CaMgPtSn in Amm2 | DFT (r2SCAN) | Mg–Pt nearest-neighbor distance 2.75 Å | Pt–Sn nearest-neighbor distance 2.75 Å | Ca–Pt nearest-neighbor distance 2.92 Å
Ba2YScO5 in Cmc21 | DFT (r2SCAN) | ∂E_g/∂p -10.4 meV/GPa | calculated band gap volume deformation potential 0.60 eV | calculated rate of change of the minimum vertical gap with the natural logarithm of volume 1.32 eV | bulk modulus under hydrostatic loading 57.5 GPa
Hf3Zr2In3 in Pmmm | DFT (r2SCAN) | density of states at the Fermi level with spin-orbit coupling 0.83 per eV per atom
C18H14N2 in P21 | hybrid DFT (HSE06) | calculated smallest valence-to-conduction band separation at the same k-point 3.16 eV | calculated energy gap including spin-orbit interaction 3.14 eV
AlCuRu2Sc4 in R-3m | DFT (r2SCAN) | mean Sc Bader volume 10.8 Å³ | mean Ru Bader volume 27.1 Å³ | mean Cu Bader volume 19.5 Å³ | mean Al Bader volume 20.0 Å³
AgBa2O6Os in I4/m | hybrid DFT (HSE06) | max. abs. magnetic moment per Os atom (within atomic spheres) 0.42 μB
CaGa2RhZn in I-4m2 | DFT (r2SCAN) | ε_1 at 633 nm -6.7 | absorptive part ε_2 of the complex permittivity for 633 nm light 10
C14H11CsO4 in C2/c | r2SCAN+rVV10 shifted to the HSE06 gap | long-wavelength index of refraction 1.73 | ε_inf 2.98 | index of refraction n for 589 nm light 1.77 | birefringence in the long-wavelength limit 0.207 | Δn(589 nm) 0.237 | Abbe number 24
Mg15V in P-6m2 | DFT (r2SCAN) | n(V 3d) per atom summed over filled states 4.2 | V 3d-band center vs. E_F (occupied states) -1.05 eV
YCo3Sn2 in P6/mmm | DFT (r2SCAN) | Y-site V_zz -0.37 ×10²¹ V/m² | electric field gradient asymmetry η at the yttrium nucleus 0.00 | Co-site V_zz -4.47 ×10²¹ V/m² | electric field gradient asymmetry η at the cobalt nucleus 0.21 | magnitude of the Co quadrupole coupling constant 45.3 MHz | highest-frequency Co NQR line 9.67 MHz
Mn4TiV3 in Pmmm | DFT (r2SCAN) | elastic modulus c11 170 GPa | elastic modulus c12 12.9 GPa | elastic modulus c13 -4.2 GPa | elastic modulus c22 168 GPa | elastic modulus c23 35.5 GPa | elastic modulus c33 175 GPa
Cu4MnS4 in I-42m | DFT (r2SCAN) | magnetic moment 0.33 μ_B/atom